DFT results

- tetragonal TiGeTe (001) surface in P4/nmm: the study of adsorption in HSE06+D4 (starting from r2SCAN's structures) E_ads(Cl) from HSE06+D4 0.38 eV
- rhombohedral CoNi3Te8 (11-20) surface in R-3m: the study of adsorption in HSE06+D4 (starting from r2SCAN's structures) (remark: on one of two sides that nearly tie) E_ads(Cl) from HSE06+D4 -0.28 eV
- rhombohedral AlZn (10-14) surface in R-3m: the study of adsorption in HSE06+D4 (starting from r2SCAN's structures) E_ads(Cl) from HSE06+D4 -1.36 eV
- NiBeP in F-43m, (111) surface: the study of adsorption in HSE06+D4 (starting from r2SCAN's structures) E_ads(Cl) from HSE06+D4 -1.27 eV, OH adsorption energy (HSE06+D4) -0.68 eV, HSE06+D4 adsorption energy difference ΔE_Cl* − ΔE_OH* -0.60 eV